First-principles data

1. Ir2AgCu3Al2 (R3m), -1% biaxial strain in the (0001) plane: DFT-r2SCAN average volume per atom 13 Å3/atom
2. Ga$_{5}$NiLu (P4/mmm), (001)-plane biaxial strain: +4.5%: DFT-r2SCAN average volume per atom 18 Å3/atom
3. Ca2Ga2O5 (Ima2), +2.4% uniaxial strain along [010]: PET-OMAD-S (machine-learned potential) average volume per atom 12 Å3/atom
4. MgHf$_{2}$C (Cmcm): DFT-PBEsol average volume per atom 17 Å3/atom
5. SnZrS$_{2}$Se$_{2}$ (P3m1): PET-MAD-S 1.6+D3(BJ) (machine-learned potential) average volume per atom 24 Å3/atom
6. Ba$_{3}$SSe$_{2}$ (P$\bar{3}$m1): DFT-r2SCAN average volume per atom 35 Å3/atom
7. CdInCsCl$_{6}$ (P312): MS1 average volume per atom 35 Å3/atom
8. Cu$_{5}$Ti (F$\bar{4}$3m), +1% uniaxial strain parallel to [110]: BEEF-vdW average volume per atom 13 Å3/atom